manganese sulfide (MnS) (Cmc21), -0.5% uniaxial strain along [001] by DFT (PBEsol) → longest Mn bond length in the first coordination shell 2.330 angstrom, mean strain normal to the load axis 0.202 %
MnFeNi2 (Imm2) by DFT (PBEsol) → longest Mn bond length in the first coordination shell 2.495 angstrom
Mn5O8 (C2/m), +2% biaxial strain in the (001) plane by DFT (PBEsol) (remark: doubtful: this method may have relaxed the cell to another structure than the given one) → longest Mn bond length in the first coordination shell 2.114 angstrom, strain perpendicular to the (001) plane -1.585 %
MgMnOS (Cm), +1.2% uniaxial strain along [100] by DFT (PBE) → longest Mn bond length in the first coordination shell 2.417 angstrom, mean strain normal to the load axis -0.276 %
MnGe3S2Se2 (Imm2) by DFT (PBE) → longest Mn bond length in the first coordination shell 2.791 angstrom
Y4MnCuTi2O12 (P-1), -4.5% biaxial strain in the (001) plane by DFT (PBE) → longest Mn bond length in the first coordination shell 2.141 angstrom, strain perpendicular to the (001) plane 5.501 %
MnFe4Ni11 (Cm), +1.2% biaxial strain in the (010) plane by DFT (PBE) → longest Mn bond length in the first coordination shell 2.603 angstrom, strain perpendicular to the (010) plane -1.470 %
Mn3Fe3Ga2 (Amm2), -3% biaxial strain in the (010) plane by DFT (PBEsol) → longest Mn bond length in the first coordination shell 2.768 angstrom, strain perpendicular to the (010) plane 7.427 %
MnSnBi (Fmmm), -2.25% biaxial strain in the (010) plane by DFT (PBE) → longest Mn bond length in the first coordination shell 2.964 angstrom, strain perpendicular to the (010) plane 1.770 %
MnFe2 (C2/m), -2.4% biaxial strain in the (010) plane by DFT (PBEsol) → longest Mn bond length in the first coordination shell 2.455 angstrom, strain perpendicular to the (010) plane 2.202 %
MnFe6Pt (Cmmm) by DFT (PBE) → longest Mn bond length in the first coordination shell 2.504 angstrom
MnFe2CoNi8 (C2/m), +1% uniaxial strain along [100] by DFT (PBE) → longest Mn bond length in the first coordination shell 2.530 angstrom, mean strain normal to the load axis -0.259 %
CdMnTe2 (Cmmm), +2% biaxial strain in the (100) plane by DFT (PBE) → longest Mn bond length in the first coordination shell 3.056 angstrom, strain perpendicular to the (100) plane -1.694 %
Mn2Fe3Ni7 (Fmmm), +1% biaxial strain in the (001) plane by DFT (PBEsol) → longest Mn bond length in the first coordination shell 2.538 angstrom, strain perpendicular to the (001) plane -0.619 %
NbMnB4 (Pmmm), -3% uniaxial strain along [010] by DFT (PBEsol) → longest Mn bond length in the first coordination shell 2.325 angstrom, mean strain normal to the load axis 0.636 %
MnCoPd2 (Pmmm), +1% uniaxial strain along [001] by DFT (PBE) → longest Mn bond length in the first coordination shell 2.771 angstrom, mean strain normal to the load axis -0.268 %